crystal & theory & remark & E_ads (vs. isolated atom, negative = bound) [eV] \\
\hline
one Pt atom adsorbed on the Co(0001) slab with an applied equibiaxial tensile strain of 1.5% & RPBE & the same calculation in r2SCAN+rVV10 missed its lab check on metal adatoms & -4.445 \\
S_1 on clean InP(110) & rev-vdW-DF2 & not checked against measurements; probably depends on the cell's size & -3.354 \\
isolated S adatom on Cu(110) & r2SCAN+rVV10 & not checked against measurements & -5.226 \\
a single Re adatom on bare NiSi(010), in the setting Pnma, whose b is the shortest axis & rev-vdW-DF2 & the same calculation in r2SCAN+rVV10 missed its lab check on metal adatoms; probably depends on the cell's size; the thin slab distorts; the surface is metastable, as it has a lower form & -7.052 \\
Al_1 on clean InAs(110) & PBEsol & the same calculation in r2SCAN+rVV10 missed its lab check on metal adatoms; the adatom is metastable, as it's lower once it enters or rearranges the surface & -2.627 \\
one W atom adsorbed on the Mo(110) slab with an applied equibiaxial tensile strain of 1.5% & RPBE & the same calculation in r2SCAN+rVV10 missed its lab check on metal adatoms & -6.122 \\
a single Os adatom on Pt(100) & r2SCAN+rVV10 & this method missed its lab check on metal adatoms; the adatom is metastable, as it's lower once it enters or rearranges the surface & -6.814 \\
one Au atom adsorbed on the W(110) slab with an applied equibiaxial tensile strain of 3% & RPBE & the same calculation in r2SCAN+rVV10 missed its lab check on metal adatoms & -3.272 \\
isolated Pt adatom on Ag(110) & r2SCAN+rVV10 & this method missed its lab check on metal adatoms; the adatom is metastable, as it's lower once it enters or rearranges the surface & -5.122 \\
a single N adatom on monolayer 1T-ZrS2 & rev-vdW-DF2 & not checked against measurements; the adatom is metastable, as it's lower once it enters or rearranges the surface & -2.290 \\
a single W adatom on Ru(0001) with Cr in a quarter of its top layer & PBEsol & the same calculation in r2SCAN+rVV10 missed its lab check on metal adatoms; the added element's arrangement is assumed & -7.737 \\
a single W adatom on one layer of pseudomorphic Mo on Ta(110) & RPBE & the same calculation in r2SCAN+rVV10 missed its lab check on metal adatoms; the added element's arrangement is assumed & -5.922 \\
a single Re adatom on bare RuAl(110) & rev-vdW-DF2 & the same calculation in r2SCAN+rVV10 missed its lab check on metal adatoms & -5.909 \\
a single Ag adatom on Rh(110) & r2SCAN+rVV10 & this method missed its lab check on metal adatoms; the slab's magnetism may be an artefact & -3.293 \\
single Co adatom on the Al(111) surface whose outermost layer is one-quarter Cu & PBEsol & the same calculation in r2SCAN+rVV10 missed its lab check on metal adatoms; the adatom is metastable, as it's lower once it enters or rearranges the surface; functionals disagree on its spin; the added element's arrangement is assumed & -4.178 \\
a single Al adatom on monolayer WSe2 & rev-vdW-DF2 & the same calculation in r2SCAN+rVV10 missed its lab check on metal adatoms; the program warned about an electronic state & -1.072 \\
a single Ag adatom on Ir(111) under 1.5% of biaxial tension & RPBE & the same calculation in r2SCAN+rVV10 missed its lab check on metal adatoms & -2.094 \\
isolated Bi adatom on Hf(0001) & r2SCAN+rVV10 & this method missed its lab check on metal adatoms; the slab's magnetism may be an artefact & -4.158 \\
Bi_1 on clean NiAl(110) & RPBE & the same calculation in r2SCAN+rVV10 missed its lab check on metal adatoms & -2.713 \\
isolated Ta adatom on Os(0001) & r2SCAN+rVV10 & this method missed its lab check on metal adatoms & -8.216 \\
Pd_1 on clean AlN(10-10) & HSE06+D3(BJ)//r2SCAN+rVV10 & the same calculation in r2SCAN+rVV10 missed its lab check on metal adatoms & -2.732 \\
a single Pb adatom on Si(111), with one F on each top Si atom & HSE06+D3(BJ)//r2SCAN+rVV10 & the same calculation in r2SCAN+rVV10 missed its lab check on metal adatoms; the adatom is metastable, as it's lower once it enters or rearranges the surface; an idealized termination & -1.123 \\
isolated silicon adatom on the clean (0001) face of alpha-phase Al2O3 & rev-vdW-DF2 & not checked against measurements & -2.600 \\
one W atom adsorbed on the Au(111) slab with an applied equibiaxial tensile strain of 3% & RPBE & the same calculation in r2SCAN+rVV10 missed its lab check on metal adatoms; a lower site may have been missed; the adatom is metastable, as it's lower once it enters or rearranges the surface & -3.033 \\
a single Ru adatom on monolayer h-BN under 3% of biaxial tension & rev-vdW-DF2 & the same calculation in r2SCAN+rVV10 missed its lab check on metal adatoms & -1.462 \\
a single Hf adatom on Ni(100) & RPBE & the same calculation in r2SCAN+rVV10 missed its lab check on metal adatoms & -6.217 \\
W_1 on clean TaC(100) & RPBE & the same calculation in r2SCAN+rVV10 missed its lab check on metal adatoms & -3.988 \\
single Ir adatom on 1L-MoSe2 & r2SCAN+rVV10 & this method missed its lab check on metal adatoms & -2.888 \\
Bi_1 on clean ZrN(100) & RPBE & the same calculation in r2SCAN+rVV10 missed its lab check on metal adatoms; the program warned about an electronic state & -2.222 \\
lone Ta adatom on the H-terminated diamond(111) surface, one H per top-layer C atom & r2SCAN+rVV10 & this method missed its lab check on metal adatoms & -0.319 \\